DFT results

Calculations on H diffusion along the coincidence interface of Ru(0001) with Ti(0001) (matched at 16:13 surface cells, rotated by 13.9°, Ti strained by 2.2% and 2.2%) with RPBE (remark: the same calculation in r2SCAN missed its lab check; an idealized interface; the defect probably lies lower away from the interface) yield an E_m(H_i) along [2-1-10] of 0.43 eV and an E_m(H_i) along [01-10] of 0.43 eV. With rev-vdW-DF2, we obtain for H diffusion along the coincidence interface of Rh(111) with two sheets of graphene (13:16 surface unit cell match, twist angle 13.9°, graphene strain -1.6% and -1.6%) (remark: the same calculation in r2SCAN missed its lab check; an idealized interface) an E_m(H_i) along [-101] of 0.17 eV and an E_m(H_i) along [1-21] of 0.17 eV.